Computed values

We ran r2SCAN+rVV10 on AuCeNaSe3 (space group P21/m, monoclinic) and found that its V/N is 25.5 Å3/atom.